Computed values

## melt-quenched amorphous InGaZnO$_{4}$ (quench rate 3 K/ps), Zn atom (bonded to 4 O; 2.99 Å from the defect) at interstitial H (charge +1; as a hydroxyl; nearest metals Zn at 2.4 Å, In at 2.6 Å, In at 2.7 Å, Zn at 2.9 Å and Zn at 3.0 Å)
r²SCAN results
remark: such values missed their lab check; a learned potential made the glass
⁶⁷Zn quadrupolar coupling constant C_Q: -8.2 MHz
electric field gradient asymmetry parameter: 0.81

## amorphous phase of In-Ga-Zn-O with 1:1:2 cation stoichiometry, Zn atom (bonded to 4 O; 3.19 Å from the defect) at an O vacancy holding two H (charge +2; as one H on metal and a hydroxyl; the missing O was bonded to 1 In, 1 Ga and 2 Zn; nearest metals In at 2.0 Å, Zn at 2.2 Å, Zn at 2.4 Å, Ga at 2.6 Å and Zn at 3.5 Å)
r²SCAN results
remark: such values missed their lab check; a learned potential made the glass; includes a lasting rearrangement of the glass
⁶⁷Zn quadrupolar coupling constant C_Q: -15.0 MHz
electric field gradient asymmetry parameter: 0.88

## amorphous phase of In-Ga-Zn-O with 1:1:4 cation stoichiometry, Zn atom (neighbours O at 1.91, 1.96 and 2.02 Å; H at 1.65 Å; nearest metal Zn at 3.01 Å; 1.65 Å from the defect) at an O vacancy holding two H (charge 0; as two H on metals; the missing O was bonded to 4 Zn; nearest metals Zn at 1.9 Å, Zn at 2.0 Å, Zn at 2.1 Å, Zn at 2.1 Å and Zn at 3.7 Å)
r²SCAN results
remark: such values missed their lab check; a learned potential made the glass; includes a lasting rearrangement of the glass
⁶⁷Zn quadrupolar coupling constant C_Q: -13.3 MHz
electric field gradient asymmetry parameter: 0.34

## amorphous In-Zn oxide (In:Zn = 1:5), Zn atom (bonded to 4 O at 1.95 to 2.07 Å), defect-free, quenched sample 1
LAK on r2SCAN geometries results
remark: such values missed their lab check; a learned potential made the glass
⁶⁷Zn quadrupolar coupling constant C_Q: 25.7 MHz

## amorphous In-Ga-Zn oxide (In:Ga:Zn = 4:2:3), Zn atom (bonded to 4 O; 3.40 Å from the defect) at an O vacancy (charge 0; the missing O was bonded to 1 In, 1 Ga and 1 Zn; nearest metals Ga at 1.5 Å, In at 1.7 Å, Zn at 2.3 Å, In at 3.2 Å and Zn at 3.4 Å)
HSE06 on r2SCAN geometries results
remark: such values missed their lab check; a learned potential made the glass
⁶⁷Zn quadrupolar coupling constant C_Q: -22.6 MHz

## amorphous phase of In-Ga-Zn-O with 1:3:6 cation stoichiometry, Zn atom (bonded to 3 O and 1 H; to 4 O without the defect; 1.85 Å from the defect) at an O vacancy holding two H (charge +2; as one H on metal and a hydroxyl; the missing O was bonded to 1 In, 1 Ga and 2 Zn; nearest metals Ga at 1.9 Å, Zn at 2.0 Å, Zn at 2.2 Å, In at 3.1 Å and Ga at 3.5 Å)
HSE06 on r2SCAN geometries results
remark: such values missed their lab check; a learned potential made the glass
⁶⁷Zn quadrupolar coupling constant C_Q: -28.0 MHz

## a-In-Zn-O (cation ratio In:Zn = 1:1), Zn atom (bonded to 4 O; to 5 O without the defect; 2.03 Å from the defect) at interstitial H (charge -1; as a hydroxyl; nearest metals Zn at 2.0 Å, In at 2.4 Å, In at 2.7 Å, In at 2.7 Å and In at 3.0 Å)
r²SCAN results
remark: such values missed their lab check; a learned potential made the glass; metals trap two of the electrons, and in HSE06 such forms are almost never as stable as charge +1
⁶⁷Zn quadrupolar coupling constant C_Q: 26.3 MHz
electric field gradient asymmetry parameter: 0.63

## amorphous phase of In-Ga-Zn-O with 2:1:2 cation stoichiometry, Zn atom (bonded to 4 O; 3.51 Å from the defect) at an O vacancy holding one H (charge +1; as H on metal; the missing O was bonded to 1 In, 1 Ga and 1 Zn; nearest metals Ga at 1.6 Å, Zn at 2.0 Å, In at 2.4 Å, Zn at 3.5 Å and Zn at 3.7 Å)
r²SCAN results
remark: such values missed their lab check; a learned potential made the glass; the sign means little, as η is near 1
⁶⁷Zn quadrupolar coupling constant C_Q: 15.7 MHz
electric field gradient asymmetry parameter: 0.95

## amorphous In-Zn oxide (In:Zn = 1:3), Zn atom (bonded to 4 O at 1.94 to 2.07 Å), defect-free, quenched sample 4
r2SCAN with semicore states results
remark: such values missed their lab check; a learned potential made the glass; the sign means little, as η is near 1
⁶⁷Zn quadrupolar coupling constant C_Q: -13.0 MHz

## a-Ga-Zn-O (cation ratio Ga:Zn = 2:1), Zn atom (bonded to 4 O; 3.64 Å from the defect) at an O vacancy (charge +2; the missing O was bonded to 3 Ga; nearest metals Ga at 2.4 Å, Ga at 2.5 Å, Ga at 2.6 Å, Ga at 2.8 Å and Zn at 3.0 Å)
HSE06 on r2SCAN geometries results
remark: such values missed their lab check; a learned potential made the glass; includes a lasting rearrangement of the glass
⁶⁷Zn quadrupolar coupling constant C_Q: 28.3 MHz

## amorphous In-Ga-Zn oxide (In:Ga:Zn = 2:1:3), Zn atom (bonded to 4 O; 3.82 Å from the defect) at an O vacancy holding one H (charge +1; as H on metal; the missing O was bonded to 1 In, 2 Ga and 1 Zn; nearest metals Ga at 1.8 Å, Zn at 2.0 Å, Ga at 2.3 Å, In at 2.6 Å and In at 3.3 Å)
r²SCAN results
remark: such values missed their lab check; a learned potential made the glass
⁶⁷Zn quadrupolar coupling constant C_Q: -31.8 MHz
electric field gradient asymmetry parameter: 0.67

## amorphous phase of In-Ga-Zn-O with 2:1:1 cation stoichiometry, Zn atom (bonded to 4 O at 1.90 to 2.11 Å), defect-free, quenched sample 7
r2SCAN with semicore states results
remark: such values missed their lab check; a learned potential made the glass
⁶⁷Zn quadrupolar coupling constant C_Q: 31.8 MHz

## a-In-Zn-O (cation ratio In:Zn = 1:2), Zn atom (bonded to 5 O at 2.02 to 2.18 Å), defect-free, quenched sample 1
r²SCAN results
remark: such values missed their lab check; a learned potential made the glass
⁶⁷Zn quadrupolar coupling constant C_Q: 15.6 MHz
electric field gradient asymmetry parameter: 0.24

## amorphous phase of In-Ga-Zn-O with 3:1:2 cation stoichiometry, Zn atom (bonded to 4 O; 3.62 Å from the defect) at interstitial H (charge +1; as a hydroxyl; nearest metals Zn at 2.4 Å, In at 2.5 Å, In at 2.7 Å, Ga at 3.0 Å and In at 3.0 Å)
HSE06 on r2SCAN geometries results
remark: such values missed their lab check; a learned potential made the glass
⁶⁷Zn quadrupolar coupling constant C_Q: 22.2 MHz

## a-Ga-Zn-O (cation ratio Ga:Zn = 1:2), Zn atom (bonded to 4 O; 2.52 Å from the defect) at an O vacancy holding one H (charge +1; as H on metal; the missing O was bonded to 4 Zn; nearest metals Zn at 1.8 Å, Zn at 2.0 Å, Zn at 2.5 Å, Zn at 3.0 Å and Ga at 3.0 Å)
r²SCAN results
remark: such values missed their lab check; a learned potential made the glass
⁶⁷Zn quadrupolar coupling constant C_Q: 32.4 MHz
electric field gradient asymmetry parameter: 0.40

## a-Ga-Zn-O (cation ratio Ga:Zn = 1:5), Zn atom (bonded to 4 O; 3.67 Å from the defect) at an O vacancy holding one H (charge +1; as H on metal; the missing O was bonded to 2 Ga and 1 Zn; nearest metals Ga at 1.7 Å, Zn at 1.8 Å, Ga at 3.0 Å, Zn at 3.5 Å and Zn at 3.5 Å)
r²SCAN results
remark: such values missed their lab check; a learned potential made the glass; includes a lasting rearrangement of the glass
⁶⁷Zn quadrupolar coupling constant C_Q: 32.7 MHz
electric field gradient asymmetry parameter: 0.14